Relaxed structures from a DFT study of Ru substituting for Si at the (113) twin boundary in C54 TiSi2

They can include metastable forms and reference structures, such as a clean host or a free molecule. Learned potentials proposed many of the starting structures, and made any amorphous part.

A periodic cell (RuSi95Ti48), relaxed in r2SCAN with the first 20 atoms held:
144
Lattice="9.5151 0 0 3.6002 7.5218 0 0 0 28.5201" pbc="T T T"
Si 4.846 6.03 0.62
Si 9.604 6.03 0.62
Si 2.332 2.714 0.798
Si 7.089 2.714 0.798
Si 7.17 7.119 0.988
Si 11.927 7.119 0.988
Ti 4.736 3.611 1.325
Ti 9.494 3.611 1.325
Ti 1.089 0.76 1.959
Ti 5.847 0.76 1.959
Si 5.851 3.106 26.731
Si 10.609 3.106 26.731
Si 4.641 5.986 26.879
Si 9.398 5.986 26.879
Ti 3.598 1.864 27.319
Ti 8.355 1.864 27.319
Si 1.187 0.91 28.019
Si 5.945 0.91 28.019
Ti 2.397 4.916 28.019
Ti 7.155 4.916 28.019
Si 2.349 4.869 2.131
Si 7.104 4.868 2.132
Si 3.523 1.897 2.763
Si 8.28 1.896 2.759
Si 4.791 5.925 3.014
Si 9.547 5.926 3.015
Si 5.925 3.076 3.511
Si 10.683 3.078 3.506
Ti 7.135 7.056 3.666
Ti 11.894 7.057 3.665
Ti 3.528 4.165 4.306
Ti 8.287 4.164 4.303
Si 1.122 0.722 4.492
Si 5.879 0.722 4.492
Si 5.926 5.323 5.125
Si 10.685 5.328 5.13
Si 3.569 1.819 5.268
Si 8.325 1.818 5.265
Si 3.595 6.435 5.836
Si 8.352 6.431 5.834
Ti 10.686 2.96 6.041
Ti 5.929 2.958 6.052
Ti 2.348 0.056 6.625
Ti 7.102 0.06 6.623
Si 3.529 4.127 6.848
Si 8.287 4.121 6.844
Si 4.704 1.202 7.422
Si 9.461 1.204 7.413
Si 5.974 5.223 7.62
Si 10.743 5.223 7.624
Si 2.398 2.323 8.156
Si 7.157 2.319 8.175
Ti 3.558 6.376 8.386
Ti 8.324 6.375 8.375
Ti 4.761 3.451 8.978
Ti 9.51 3.463 8.985
Si 2.322 0.002 9.161
Si 7.076 0.016 9.164
Si 7.117 4.627 9.801
Si 4.769 1.102 9.948
Si 9.53 1.101 9.93
Si 2.359 4.641 9.899
Si 4.801 5.732 10.5
Si 9.533 5.745 10.495
Ti 2.349 2.26 10.677
Ti 7.098 2.28 10.716
Ti 11.903 6.844 11.301
Ti 7.138 6.864 11.325
Si 4.661 3.513 11.543
Si 9.638 3.488 11.569
Si 1.162 0.44 12.066
Si 5.929 0.475 12.117
Si 7.294 4.413 12.439
Si 8.484 1.561 12.614
Ru 2.441 4.238 12.619
Si 3.632 1.613 12.683
Ti 4.748 5.638 13.044
Ti 9.565 5.632 13.037
Ti 1.175 2.445 13.826
Ti 5.936 2.62 13.757
Si 11.938 6.504 13.763
Si 7.202 6.564 13.765
Si 3.521 1.417 14.929
Si 8.266 1.466 14.891
Si 10.854 4.726 15.015
Si 6.031 4.809 15.07
Si 5.977 0.367 15.218
Si 1.173 0.352 15.376
Ti 3.643 3.866 15.616
Ti 8.405 3.905 15.567
Ti 7.29 6.729 16.242
Ti 12.001 6.749 16.239
Si 1.279 2.63 16.446
Si 6.011 2.628 16.394
Si 4.84 5.621 17.032
Si 9.618 5.591 17.045
Si 3.581 1.567 17.306
Si 8.339 1.587 17.29
Si 2.434 4.448 17.788
Si 7.198 4.424 17.773
Ti 5.991 0.445 17.932
Ti 1.23 0.451 17.98
Ti 4.838 3.345 18.575
Ti 9.593 3.348 18.589
Si 7.243 6.782 18.775
Si 12.001 6.791 18.778
Si 2.443 2.196 19.41
Si 7.195 2.185 19.398
Si 4.791 5.694 19.543
Si 9.55 5.697 19.542
Si 4.771 1.076 20.11
Si 9.522 1.087 20.128
Ti 2.432 4.557 20.329
Ti 7.187 4.553 20.321
Ti 6.013 7.458 20.906
Ti 10.77 7.458 20.91
Si 4.828 3.395 21.121
Si 9.585 3.401 21.128
Si 3.66 6.312 21.698
Si 8.415 6.309 21.697
Si 2.384 2.294 21.898
Si 7.141 2.297 21.894
Si 5.96 5.198 22.446
Si 10.72 5.201 22.451
Ti 4.789 1.141 22.659
Ti 9.546 1.143 22.665
Ti 3.605 4.061 23.264
Ti 8.361 4.061 23.266
Si 6.037 7.507 23.449
Si 10.793 7.51 23.451
Si 6.004 2.898 24.07
Si 10.762 2.899 24.074
Si 3.578 6.427 24.212
Si 8.334 6.428 24.211
Si 3.555 1.795 24.783
Si 8.312 1.795 24.786
Ti 6.004 5.245 24.982
Ti 10.762 5.246 24.983
Ti 1.202 0.696 25.588
Ti 5.96 0.695 25.589
Si 3.618 4.056 25.833
Si 8.375 4.057 25.832
Si 7.154 7.056 26.374
Si 11.914 7.056 26.375

A periodic cell (RuSi95Ti48), relaxed in r2SCAN with the first 20 atoms held:
144
Lattice="9.5151 0 0 3.6002 7.5218 0 0 0 28.5201" pbc="T T T"
Si 4.846 6.03 0.62
Si 9.604 6.03 0.62
Si 2.332 2.714 0.798
Si 7.089 2.714 0.798
Si 7.17 7.119 0.988
Si 11.927 7.119 0.988
Ti 4.736 3.611 1.325
Ti 9.494 3.611 1.325
Ti 1.089 0.76 1.959
Ti 5.847 0.76 1.959
Si 5.851 3.106 26.731
Si 10.609 3.106 26.731
Si 4.641 5.986 26.879
Si 9.398 5.986 26.879
Ti 3.598 1.864 27.319
Ti 8.355 1.864 27.319
Si 1.187 0.91 28.019
Si 5.945 0.91 28.019
Ti 2.397 4.916 28.019
Ti 7.155 4.916 28.019
Si 2.333 4.868 2.134
Si 7.09 4.868 2.133
Si 3.515 1.898 2.764
Si 8.273 1.898 2.764
Si 4.768 5.923 3.014
Si 9.527 5.924 3.014
Si 5.908 3.076 3.514
Si 10.666 3.076 3.514
Ti 7.111 7.056 3.667
Ti 11.869 7.057 3.668
Ti 3.504 4.166 4.312
Ti 8.261 4.167 4.31
Si 1.088 0.723 4.497
Si 5.846 0.723 4.495
Si 5.891 5.328 5.13
Si 10.65 5.326 5.127
Si 3.527 1.815 5.272
Si 8.284 1.817 5.271
Si 3.552 6.434 5.848
Si 8.309 6.437 5.847
Ti 5.881 2.961 6.051
Ti 10.64 2.96 6.052
Ti 2.296 0.061 6.641
Ti 7.053 0.063 6.636
Si 3.473 4.124 6.855
Si 8.231 4.126 6.851
Si 4.645 1.212 7.428
Si 9.402 1.212 7.425
Si 5.911 5.221 7.623
Si 10.667 5.225 7.619
Si 2.332 2.322 8.183
Si 7.092 2.325 8.181
Ti 3.496 6.381 8.393
Ti 8.256 6.381 8.393
Ti 4.679 3.468 9.008
Ti 9.436 3.475 8.998
Si 2.245 0.009 9.187
Si 6.996 0.017 9.178
Si 2.261 4.638 9.8
Si 7.025 4.635 9.804
Si 4.694 1.1 9.946
Si 9.44 1.106 9.929
Si 4.713 5.726 10.537
Si 9.471 5.74 10.545
Ti 2.256 2.281 10.714
Ti 7.019 2.281 10.715
Ti 7.069 6.839 11.323
Ti 11.824 6.848 11.309
Si 4.648 3.468 11.583
Si 9.374 3.49 11.561
Si 1.095 0.45 12.073
Si 5.849 0.477 12.101
Si 2.36 4.475 12.383
Si 7.111 4.454 12.414
Si 3.603 1.546 12.625
Si 8.378 1.537 12.617
Ti 4.617 5.67 13.11
Ti 9.363 5.687 13.146
Ti 10.641 2.596 13.608
Si 11.721 6.665 13.749
Ti 5.876 2.615 13.77
Si 6.892 6.757 13.776
Si 3.536 1.478 14.913
Si 8.22 1.47 14.888
Si 6.107 4.813 15.03
Si 10.833 4.72 15.078
Si 1.158 0.242 15.178
Si 5.967 0.355 15.243
Ti 8.473 3.861 15.637
Ti 3.722 3.89 15.675
Ru 1.57 2.489 16.125
Ti 7.389 6.722 16.229
Ti 12.095 6.715 16.203
Si 6.102 2.633 16.403
Si 4.928 5.63 17.018
Si 9.688 5.608 17.044
Si 8.517 1.596 17.237
Si 3.631 1.575 17.347
Si 2.456 4.379 17.789
Si 7.283 4.44 17.788
Ti 1.306 0.432 17.95
Ti 6.061 0.449 17.937
Ti 4.92 3.343 18.582
Ti 9.682 3.352 18.573
Si 7.304 6.789 18.772
Si 12.067 6.774 18.758
Si 2.49 2.212 19.401
Si 7.296 2.183 19.375
Si 4.849 5.703 19.533
Si 9.628 5.7 19.547
Si 4.851 1.071 20.115
Si 9.584 1.077 20.101
Ti 2.492 4.567 20.334
Ti 7.248 4.55 20.321
Ti 6.075 7.457 20.908
Ti 10.839 7.463 20.902
Si 4.877 3.397 21.12
Si 9.644 3.4 21.123
Si 3.717 6.32 21.698
Si 8.47 6.314 21.693
Si 2.433 2.299 21.892
Si 7.184 2.297 21.882
Si 6.01 5.201 22.445
Si 10.768 5.204 22.451
Ti 4.826 1.144 22.66
Ti 9.586 1.148 22.659
Ti 3.648 4.061 23.265
Ti 8.402 4.061 23.26
Si 10.827 7.513 23.448
Si 6.068 7.511 23.45
Si 6.041 2.898 24.07
Si 10.799 2.901 24.074
Si 3.603 6.429 24.21
Si 8.362 6.426 24.21
Si 3.583 1.795 24.782
Si 8.342 1.794 24.782
Ti 6.02 5.247 24.983
Ti 10.778 5.25 24.985
Ti 1.227 0.695 25.587
Ti 5.984 0.695 25.586
Si 3.627 4.056 25.833
Si 8.385 4.056 25.831
Si 7.167 7.058 26.373
Si 11.926 7.058 26.376

A periodic cell (RuSi95Ti48), relaxed in r2SCAN with the first 20 atoms held:
144
Lattice="9.5151 0 0 3.6002 7.5218 0 0 0 28.5201" pbc="T T T"
Si 4.846 6.03 0.62
Si 9.604 6.03 0.62
Si 2.332 2.714 0.798
Si 7.089 2.714 0.798
Si 7.17 7.119 0.988
Si 11.927 7.119 0.988
Ti 4.736 3.611 1.325
Ti 9.494 3.611 1.325
Ti 1.089 0.76 1.959
Ti 5.847 0.76 1.959
Si 5.851 3.106 26.731
Si 10.609 3.106 26.731
Si 4.641 5.986 26.879
Si 9.398 5.986 26.879
Ti 3.598 1.864 27.319
Ti 8.355 1.864 27.319
Si 1.187 0.91 28.019
Si 5.945 0.91 28.019
Ti 2.397 4.916 28.019
Ti 7.155 4.916 28.019
Si 2.345 4.867 2.133
Si 7.103 4.868 2.132
Si 3.522 1.894 2.763
Si 8.28 1.894 2.761
Si 4.789 5.922 3.015
Si 9.547 5.922 3.014
Si 5.925 3.072 3.509
Si 10.682 3.071 3.51
Ti 7.135 7.051 3.669
Ti 11.893 7.052 3.668
Ti 3.528 4.159 4.307
Ti 8.284 4.161 4.304
Si 1.121 0.717 4.496
Si 5.878 0.718 4.493
Si 5.923 5.319 5.128
Si 10.679 5.319 5.123
Si 3.567 1.809 5.272
Si 8.323 1.814 5.266
Si 3.591 6.424 5.841
Si 8.35 6.429 5.843
Ti 5.926 2.952 6.048
Ti 10.686 2.953 6.05
Ti 2.341 0.051 6.636
Ti 7.099 0.055 6.625
Si 8.282 4.117 6.845
Si 3.53 4.112 6.852
Si 4.695 1.201 7.428
Si 9.452 1.199 7.415
Si 5.971 5.209 7.622
Si 10.729 5.218 7.613
Si 2.391 2.314 8.18
Si 7.149 2.314 8.174
Ti 3.568 6.371 8.383
Ti 8.319 6.366 8.392
Ti 4.74 3.454 9.011
Ti 9.502 3.46 8.981
Si 2.317 0.001 9.182
Si 7.064 0.005 9.167
Si 2.334 4.622 9.783
Si 7.098 4.615 9.812
Si 4.777 1.079 9.948
Si 9.525 1.093 9.921
Si 4.801 5.717 10.522
Si 9.565 5.712 10.515
Ti 2.35 2.27 10.719
Ti 7.094 2.259 10.713
Ti 7.149 6.817 11.319
Ti 11.912 6.834 11.292
Si 9.498 3.439 11.534
Si 4.684 3.468 11.6
Si 1.168 0.445 12.07
Si 5.954 0.439 12.132
Si 7.247 4.404 12.443
Si 2.42 4.469 12.438
Si 3.718 1.512 12.623
Si 8.446 1.54 12.613
Ti 4.72 5.645 13.081
Ti 9.536 5.594 13.106
Ti 10.71 2.542 13.697
Si 11.908 6.684 13.745
Ti 5.963 2.592 13.766
Si 7.168 6.594 13.758
Si 3.543 1.423 14.882
Si 8.292 1.477 14.886
Ru 11.025 4.817 14.967
Si 6.047 4.798 15.064
Si 5.997 0.34 15.265
Si 1.194 0.384 15.251
Ti 8.406 3.893 15.592
Ti 3.686 3.83 15.654
Ti 7.306 6.73 16.228
Ti 12.058 6.818 16.269
Si 6.068 2.625 16.406
Si 10.744 2.69 16.362
Si 4.871 5.626 17.046
Si 9.675 5.612 16.961
Si 3.563 1.582 17.274
Si 8.342 1.618 17.292
Si 2.421 4.488 17.744
Si 7.22 4.447 17.78
Ti 1.226 0.473 17.934
Ti 6.001 0.456 17.946
Ti 4.832 3.355 18.562
Ti 9.606 3.354 18.587
Si 7.253 6.797 18.765
Si 11.999 6.811 18.782
Si 2.449 2.196 19.394
Si 7.203 2.201 19.398
Si 4.801 5.704 19.542
Si 9.553 5.717 19.513
Si 4.774 1.096 20.112
Si 9.539 1.091 20.12
Ti 2.431 4.568 20.309
Ti 7.198 4.567 20.319
Ti 6.026 7.465 20.903
Ti 10.775 7.468 20.906
Si 4.833 3.407 21.113
Si 9.588 3.409 21.121
Si 3.663 6.318 21.694
Si 8.431 6.319 21.689
Si 2.39 2.303 21.888
Si 7.145 2.306 21.892
Si 5.97 5.208 22.444
Si 10.727 5.207 22.443
Ti 4.793 1.151 22.659
Ti 9.55 1.151 22.66
Ti 3.611 4.066 23.262
Ti 8.368 4.066 23.264
Si 6.04 7.516 23.447
Si 10.797 7.516 23.447
Si 6.009 2.902 24.072
Si 10.766 2.903 24.07
Si 3.581 6.432 24.209
Si 8.337 6.433 24.206
Si 3.559 1.799 24.784
Si 8.315 1.799 24.784
Ti 6.005 5.25 24.979
Ti 10.763 5.25 24.98
Ti 1.205 0.697 25.587
Ti 5.963 0.697 25.586
Si 3.618 4.059 25.831
Si 8.375 4.059 25.832
Si 7.158 7.057 26.374
Si 11.915 7.057 26.373

A slab (RuSi95Ti48), relaxed in r2SCAN with the first 20 atoms held:
144
Lattice="9.5151 0 0 3.6002 7.5218 0 0 0 40.75" pbc="T T F"
Si 5.832 3.123 18.405
Si 10.589 3.123 18.405
Si 4.633 6.003 18.535
Si 9.391 6.003 18.535
Ti 3.577 1.875 18.972
Ti 8.335 1.875 18.972
Si 1.158 0.936 19.682
Si 5.915 0.936 19.682
Ti 2.395 4.929 19.682
Ti 7.152 4.929 19.682
Si 4.847 6.037 20.796
Si 9.605 6.037 20.796
Si 2.337 2.722 20.983
Si 7.095 2.722 20.983
Si 7.171 7.128 21.169
Si 11.928 7.128 21.169
Ti 4.743 3.61 21.492
Ti 9.501 3.61 21.492
Ti 1.103 0.764 22.145
Ti 5.861 0.764 22.145
Si 6.047 4.777 6.336
Si 10.573 4.878 6.534
Si 9.435 1.257 6.696
Si 2.553 1.373 6.814
Ru 4.904 6.755 6.813
Si 6.999 1.176 6.991
Ti 8.342 3.707 7.241
Ti 3.529 3.924 7.241
Ti 7.218 6.716 7.88
Ti 11.94 6.69 7.865
Si 5.857 2.955 7.964
Si 10.71 2.967 7.998
Si 9.562 5.605 8.617
Si 4.803 5.551 8.78
Si 3.722 1.579 8.859
Si 8.326 1.55 8.984
Si 7.157 4.476 9.414
Ti 1.201 0.509 9.496
Si 2.386 4.509 9.459
Ti 5.976 0.462 9.584
Ti 4.787 3.392 10.233
Ti 9.543 3.38 10.232
Si 7.184 6.834 10.409
Si 11.972 6.813 10.419
Si 2.427 2.217 10.973
Si 7.136 2.221 11.041
Si 4.76 5.749 11.208
Si 9.519 5.728 11.172
Si 9.523 1.1 11.739
Si 4.741 1.101 11.759
Ti 2.421 4.58 11.985
Ti 7.168 4.582 11.971
Ti 5.996 7.495 12.557
Ti 10.752 7.487 12.55
Si 4.818 3.416 12.78
Si 9.575 3.421 12.771
Si 8.395 6.337 13.342
Si 3.63 6.342 13.359
Si 2.357 2.329 13.521
Si 7.12 2.318 13.543
Si 5.945 5.226 14.095
Si 10.695 5.225 14.096
Ti 4.764 1.169 14.308
Ti 9.526 1.169 14.299
Ti 3.586 4.082 14.916
Ti 8.346 4.081 14.916
Si 2.416 0.015 15.099
Si 7.173 0.011 15.097
Si 5.989 2.914 15.723
Si 10.751 2.912 15.719
Si 3.562 6.451 15.868
Si 8.318 6.451 15.862
Si 3.538 1.815 16.438
Si 8.297 1.814 16.436
Ti 5.987 5.264 16.629
Ti 10.744 5.264 16.631
Ti 1.189 0.714 17.247
Ti 5.947 0.713 17.245
Si 3.605 4.074 17.485
Si 8.363 4.074 17.486
Si 7.143 7.067 18.03
Si 11.9 7.069 18.028
Si 2.359 4.873 22.313
Si 7.117 4.873 22.313
Si 3.531 1.903 22.947
Si 8.288 1.903 22.947
Si 4.797 5.929 23.192
Si 9.555 5.929 23.192
Si 5.938 3.077 23.69
Si 10.695 3.077 23.69
Ti 7.149 7.059 23.849
Ti 11.906 7.059 23.849
Ti 3.537 4.168 24.487
Ti 8.294 4.168 24.487
Si 1.135 0.723 24.682
Si 5.892 0.723 24.682
Si 5.935 5.322 25.294
Si 10.693 5.322 25.294
Si 3.59 1.814 25.456
Si 8.347 1.814 25.456
Si 3.602 6.434 26.025
Si 8.359 6.434 26.025
Ti 5.944 2.955 26.238
Ti 10.702 2.955 26.239
Ti 2.353 0.064 26.827
Ti 7.111 0.064 26.827
Si 3.537 4.114 27.023
Si 8.295 4.114 27.023
Si 4.708 1.212 27.62
Si 9.466 1.212 27.62
Si 5.956 5.233 27.771
Si 10.714 5.233 27.771
Si 2.408 2.306 28.387
Si 7.166 2.306 28.387
Ti 3.584 6.381 28.566
Ti 8.342 6.381 28.567
Ti 4.761 3.464 29.155
Ti 9.518 3.464 29.155
Si 5.946 7.506 29.391
Si 10.704 7.506 29.391
Si 2.343 4.605 29.873
Si 7.101 4.604 29.873
Si 4.793 1.082 30.144
Si 9.55 1.082 30.144
Si 4.757 5.743 30.722
Si 9.514 5.743 30.722
Ti 2.425 2.244 30.959
Ti 7.183 2.244 30.959
Ti 7.084 6.91 31.614
Ti 11.842 6.91 31.614
Si 4.835 3.435 31.695
Si 9.593 3.435 31.695
Si 2.541 4.462 32.239
Si 7.298 4.462 32.239
Si 1.028 0.503 32.33
Si 5.786 0.504 32.331
Si 3.874 1.885 33.249
Si 8.631 1.885 33.248
Ti 4.719 5.646 33.244
Ti 9.477 5.646 33.244
Ti 1.471 2.779 33.712
Ti 6.228 2.78 33.712
Si 7.047 5.505 34.254
Si 11.804 5.505 34.254

A slab (RuSi95Ti48), relaxed in r2SCAN with the first 20 atoms held:
144
Lattice="9.5151 0 0 3.6002 7.5218 0 0 0 40.75" pbc="T T F"
Si 5.832 3.123 18.405
Si 10.589 3.123 18.405
Si 4.633 6.003 18.535
Si 9.391 6.003 18.535
Ti 3.577 1.875 18.972
Ti 8.335 1.875 18.972
Si 1.158 0.936 19.682
Si 5.915 0.936 19.682
Ti 2.395 4.929 19.682
Ti 7.152 4.929 19.682
Si 4.847 6.037 20.796
Si 9.605 6.037 20.796
Si 2.337 2.722 20.983
Si 7.095 2.722 20.983
Si 7.171 7.128 21.169
Si 11.928 7.128 21.169
Ti 4.743 3.61 21.492
Ti 9.501 3.61 21.492
Ti 1.103 0.764 22.145
Ti 5.861 0.764 22.145
Si 10.882 4.723 6.471
Si 5.901 4.806 6.618
Si 4.796 1.196 6.719
Si 9.487 1.19 6.723
Si 9.578 6.659 6.794
Ru 2.395 1.236 6.962
Ti 3.609 3.678 7.274
Ti 8.407 4.014 7.258
Ti 7.201 6.705 7.875
Ti 11.99 6.709 7.857
Si 6.114 2.771 7.978
Si 10.655 2.889 8.065
Si 4.784 5.613 8.611
Si 8.238 1.683 8.729
Si 9.722 5.53 8.847
Si 3.566 1.528 8.991
Si 2.449 4.471 9.438
Ti 1.167 0.499 9.515
Ti 5.966 0.479 9.487
Si 7.156 4.507 9.457
Ti 4.818 3.366 10.192
Ti 9.538 3.371 10.252
Si 7.187 6.821 10.412
Si 11.969 6.856 10.397
Si 2.382 2.215 11.023
Si 7.195 2.192 11.013
Si 4.775 5.727 11.163
Si 9.501 5.727 11.251
Si 4.761 1.095 11.734
Si 9.498 1.111 11.746
Ti 2.416 4.589 11.976
Ti 7.17 4.578 11.986
Ti 6.002 7.482 12.557
Ti 10.763 7.49 12.554
Si 4.816 3.415 12.755
Si 9.578 3.418 12.792
Si 3.647 6.338 13.337
Si 8.38 6.339 13.367
Si 2.362 2.317 13.537
Si 7.112 2.324 13.531
Si 5.937 5.221 14.097
Si 10.705 5.226 14.1
Ti 4.765 1.167 14.297
Ti 9.525 1.167 14.303
Ti 3.587 4.08 14.912
Ti 8.343 4.082 14.92
Si 2.416 0.009 15.099
Si 7.173 0.015 15.099
Si 5.988 2.91 15.721
Si 10.748 2.913 15.724
Si 3.561 6.449 15.857
Si 8.322 6.448 15.873
Si 3.539 1.812 16.434
Si 8.296 1.814 16.437
Ti 5.986 5.261 16.631
Ti 10.747 5.263 16.632
Ti 1.188 0.713 17.245
Ti 5.947 0.713 17.246
Si 3.606 4.073 17.485
Si 8.363 4.074 17.487
Si 7.142 7.068 18.028
Si 11.901 7.068 18.029
Si 2.359 4.873 22.313
Si 7.116 4.873 22.313
Si 3.53 1.902 22.946
Si 8.288 1.902 22.947
Si 4.797 5.929 23.192
Si 9.555 5.929 23.192
Si 5.938 3.076 23.69
Si 10.696 3.076 23.69
Ti 7.149 7.059 23.849
Ti 11.906 7.059 23.85
Ti 3.537 4.167 24.487
Ti 8.294 4.167 24.487
Si 1.135 0.722 24.682
Si 5.892 0.722 24.681
Si 5.935 5.321 25.294
Si 10.693 5.321 25.294
Si 3.589 1.814 25.456
Si 8.347 1.814 25.456
Si 3.602 6.434 26.025
Si 8.359 6.434 26.025
Ti 5.944 2.955 26.239
Ti 10.702 2.955 26.239
Ti 2.353 0.064 26.827
Ti 7.11 0.064 26.827
Si 3.537 4.113 27.023
Si 8.294 4.113 27.023
Si 4.708 1.211 27.62
Si 9.466 1.211 27.62
Si 5.955 5.232 27.771
Si 10.713 5.232 27.771
Si 2.408 2.305 28.387
Si 7.165 2.306 28.387
Ti 3.583 6.38 28.566
Ti 8.341 6.38 28.566
Ti 4.76 3.462 29.155
Ti 9.518 3.462 29.155
Si 5.945 7.505 29.391
Si 10.703 7.505 29.391
Si 2.342 4.603 29.873
Si 7.1 4.604 29.873
Si 4.792 1.081 30.144
Si 9.549 1.081 30.144
Si 4.756 5.742 30.722
Si 9.513 5.742 30.722
Ti 2.424 2.243 30.959
Ti 7.182 2.243 30.959
Ti 7.083 6.908 31.614
Ti 11.841 6.908 31.614
Si 4.834 3.434 31.695
Si 9.592 3.434 31.695
Si 2.539 4.46 32.239
Si 7.297 4.46 32.239
Si 1.027 0.502 32.33
Si 5.785 0.502 32.33
Si 3.873 1.882 33.248
Si 8.631 1.882 33.248
Ti 4.718 5.644 33.245
Ti 9.475 5.644 33.245
Ti 1.469 2.779 33.713
Ti 6.227 2.779 33.714
Si 7.046 5.504 34.253
Si 11.803 5.504 34.253

A slab (RuSi95Ti48), relaxed in r2SCAN with the first 20 atoms held:
144
Lattice="9.5151 0 0 3.6002 7.5218 0 0 0 40.75" pbc="T T F"
Si 5.832 3.123 18.405
Si 10.589 3.123 18.405
Si 4.633 6.003 18.535
Si 9.391 6.003 18.535
Ti 3.577 1.875 18.972
Ti 8.335 1.875 18.972
Si 1.158 0.936 19.682
Si 5.915 0.936 19.682
Ti 2.395 4.929 19.682
Ti 7.152 4.929 19.682
Si 4.847 6.037 20.796
Si 9.605 6.037 20.796
Si 2.337 2.722 20.983
Si 7.095 2.722 20.983
Si 7.171 7.128 21.169
Si 11.928 7.128 21.169
Ti 4.743 3.61 21.492
Ti 9.501 3.61 21.492
Ti 1.103 0.764 22.145
Ti 5.861 0.764 22.145
Si 8.321 1.372 6.552
Si 5.975 4.751 6.737
Si 10.749 4.721 6.777
Si 1.156 0.281 7.045
Si 5.969 0.268 7.044
Ti 8.385 3.821 7.301
Ti 3.631 3.86 7.372
Ti 7.216 6.803 7.78
Ti 11.965 6.736 7.899
Si 1.255 2.573 7.968
Si 6.055 2.608 7.998
Si 4.79 5.722 8.597
Si 9.528 5.715 8.594
Si 3.543 1.64 8.783
Si 8.346 1.567 8.929
Si 2.395 4.502 9.437
Si 7.168 4.473 9.401
Ti 1.202 0.479 9.675
Ti 5.97 0.488 9.667
Ti 4.803 3.362 10.204
Ti 9.574 3.351 10.213
Si 7.21 6.829 10.365
Si 11.966 6.816 10.428
Si 2.473 2.217 10.994
Si 7.187 2.23 11.034
Si 4.761 5.72 11.159
Si 9.519 5.727 11.155
Si 4.73 1.106 11.77
Si 9.502 1.112 11.789
Ti 7.16 4.589 11.946
Ti 2.405 4.573 11.973
Ti 5.987 7.482 12.54
Ti 10.74 7.488 12.553
Si 4.801 3.423 12.762
Si 9.562 3.429 12.766
Si 3.638 6.334 13.342
Si 8.397 6.333 13.334
Si 2.359 2.323 13.525
Si 7.122 2.326 13.537
Si 5.946 5.219 14.088
Si 10.699 5.226 14.094
Ti 4.768 1.168 14.313
Ti 9.524 1.167 14.318
Ti 3.587 4.079 14.917
Ti 8.347 4.081 14.92
Si 2.417 0.011 15.093
Si 7.174 0.014 15.099
Si 5.988 2.917 15.717
Si 10.75 2.916 15.715
Si 3.559 6.448 15.859
Si 8.315 6.451 15.856
Si 3.535 1.814 16.438
Si 8.293 1.817 16.44
Ti 5.987 5.264 16.627
Ti 10.744 5.263 16.63
Ti 1.187 0.714 17.244
Ti 5.944 0.715 17.244
Si 3.605 4.074 17.486
Si 8.362 4.074 17.487
Si 7.143 7.067 18.029
Si 11.9 7.068 18.029
Si 2.358 4.873 22.314
Si 7.117 4.873 22.314
Si 3.531 1.902 22.945
Si 8.288 1.901 22.947
Si 4.796 5.929 23.192
Si 9.557 5.928 23.195
Si 5.937 3.076 23.688
Si 10.693 3.079 23.691
Ti 7.149 7.059 23.85
Ti 11.907 7.057 23.852
Ti 3.535 4.168 24.488
Ti 8.295 4.166 24.489
Si 1.134 0.723 24.679
Si 5.893 0.722 24.682
Si 5.936 5.319 25.289
Si 10.691 5.322 25.304
Si 3.588 1.819 25.453
Si 8.348 1.812 25.459
Si 3.605 6.436 26.029
Si 8.363 6.434 26.024
Ti 5.947 2.957 26.234
Ti 10.701 2.955 26.241
Ti 2.355 0.069 26.814
Ti 7.112 0.06 26.831
Si 3.534 4.115 27.023
Si 8.301 4.112 27.028
Si 4.708 1.213 27.612
Si 9.469 1.209 27.636
Si 5.952 5.236 27.756
Si 10.731 5.227 27.792
Si 2.411 2.312 28.401
Si 7.172 2.303 28.375
Ti 3.582 6.37 28.582
Ti 8.35 6.38 28.563
Ti 4.761 3.469 29.144
Ti 9.527 3.454 29.167
Si 2.308 0.008 29.346
Si 10.721 7.518 29.399
Si 7.097 4.578 29.832
Si 2.369 4.576 29.92
Si 4.838 1.098 30.124
Si 9.595 1.071 30.183
Si 4.769 5.714 30.735
Si 9.557 5.746 30.713
Ti 7.162 2.237 30.947
Ti 2.426 2.208 31.003
Ti 7.137 6.882 31.443
Si 4.87 3.423 31.644
Ti 11.884 6.896 31.622
Si 9.522 3.389 31.706
Si 7.31 4.489 32.209
Si 2.363 4.449 32.327
Si 5.704 0.618 32.442
Si 1.009 0.522 32.543
Si 8.462 1.74 33.178
Ti 9.471 5.71 33.234
Ti 4.737 5.564 33.279
Ru 3.203 0.372 33.501
Si 3.72 2.755 33.657
Ti 10.712 2.795 33.81
Ti 6.239 3.022 33.808
Si 11.802 5.776 34.231
Si 7.079 5.563 34.322
